DFT results

* AuSnSb (space group P213), +3% biaxial strain in the (001) plane: revTPSS D(E) averaged from about 0.4 eV below to about 0.4 eV above E_F 0.452 states/eV per atom
* ZnAlPSe (space group No. 160): optPBE-vdW hole effective mass (harmonic mean over directions) 0.315 m_e, G_Hill 36.79 GPa, E_VRH 93.45 GPa, elastic stiffness constant C11 124.5 GPa, elastic stiffness constant C12 42.96 GPa
* Fe6B3N2 (space group No. 166), at p = 6 GPa: DFT-PBEsol total magnetic moment per atom 0.37 μ_B/atom
* HfSnPt2S8 (space group No. 12): DFT-PBEsol energy relative to the C2/m ordering with 67% unlike pairs 0.099 meV/atom
* stannite copper cadmium germanium selenide, -3% isotropic strain within the (100) plane: DFT (r2SCAN) volume 22.6 Å³/atom
* Mg4SeSTe2 (space group Aem2): optPBE-vdW E_f -1.19 eV atom⁻¹
* β-TiPt: PBEsol+DMFT largest paramagnetic-state d-shell local moment at long times 0.265 Bohr magnetons, largest instantaneous d-electron local moment 1.611 Bohr magnetons, quasiparticle mass renormalisation 1.203
* Te2O3F2 (space group P-1), +2.4% uniaxial strain along [100]: r²SCAN+D3(BJ) photon energy at which the absorption coefficient reaches 10 μm⁻¹ 4.175 eV, reflectance R at λ = 589 nm 13.16 %, 589 nm refractive index 2.139, optical extinction coefficient at a wavelength of 589 nm 0.000, 193 nm refractive index 2.078, optical extinction coefficient at a wavelength of 193 nm 1.007
* Ti3Pd5 (space group P4/mmm): HSE03 D(E) averaged from about 0.2 eV below to about 0.2 eV above E_F 0.519 states/eV per atom
* Ga5Al3N4As4 (space group R3m): SevenNet-0 (machine-learned potential) elastic stiffness constant C44 29.54 GPa, Poisson's ratio (Voigt–Reuss–Hill average) 0.339, Vickers hardness H_V from an empirical formula 4.197 GPa, v_L (polycrystal) 4.817 km/s, polycrystalline transverse sound velocity 2.376 km/s, Debye temperature from elastic wave velocities 311.6 K
* PtGeO (space group No. 29): DFT (r2SCAN) bulk modulus 164 GPa
* Mo3RuIrPt (space group Amm2), +1.2% uniaxial strain along [001]: DFT (r2SCAN) unit-cell parameter a 8.929 Å, b-axis length 2.746 Å, unit-cell edge length c 14.63 Å, mass per unit volume 14.38 g cm⁻³, mean nearest-neighbor separation 2.729 Å, d_min(Pt–first shell) 2.746 Å
* RbHg2ScTe4 (space group I222), +2.25% shear strain between [010] and [100]: HLE16 electron band mass 1.17 m_e
* Ca3SiO5 (space group I4/mcm): DFT (r2SCAN) electron band mass 1.37 m_e
* ErTl3 (space group No. 221): r²SCAN+SOC total magnetic moment per atom 0.00 μ_B/atom
* Hf2Nb3N4 (space group No. 164), lattice parameters set to Hf2Zr3N4 values: DFT (r2SCAN) mean nearest-neighbor separation 2.268 Å, mean first-shell distance at the Nb site 2.312 Å
* Pd5CuSn4 (space group No. 123): DFT (r2SCAN) volume 17.4 Å³/atom
* hexagonal gadolinia (space group No. 164), +0.5% isotropic strain within the (10-10) plane: HSE06+BSE (remark: doubtful: the k-points may have missed a band edge, or a crossing of bands) E_X (lowest bright state) 5.281 eV, refractive index at 589 nm including excitonic effects 2.096; vs measured: unstrained Gd2O3 (Ia-3): refractive index = 1.96
* UBi2O6 (space group P-3m1), +3% biaxial strain in the (0001) plane, other dimensions held: HISS electron band mass 3.70 m_e
* MoCrSb4 (space group Cm): DFT-PBEsol volume 20.5 Å³/atom
* Cs2N3Br (space group No. 127): DFT-PBEsol lowest optical phonon frequency at Γ (imaginary shown as negative) 40.50 cm-1, ε_∞ (isotropic average) 2.941, n_∞ (orientational average) 1.715, linear birefringence (e-ray index minus o-ray index) -0.109
* oxygen (O) (space group No. 136), at p = 2 GPa: r²SCAN+D3(BJ) photon energy at which the absorption coefficient reaches 10 μm⁻¹ 6.254 eV, reflectance R at λ = 589 nm 3.803 %, 589 nm refractive index 1.484, optical extinction coefficient at a wavelength of 589 nm 0.000, 193 nm refractive index 2.127, optical extinction coefficient at a wavelength of 193 nm 0.314; vs measured: O2 (solid) at ambient pressure: refractive index = 1.25 (4 K)
* Cs2TiI3Cl3 (space group No. 42): GW (G0W0 from HSE06) calculated E_g (direct) 3.290 eV
* PdHF6 (space group No. 12), under biaxial strain of +1.5% in the (001) plane, other dimensions fixed: rev-vdW-DF2 ΔE vs. the undeformed cell -0.532 meV/atom, mean biaxial stress (tension positive) 0.541 GPa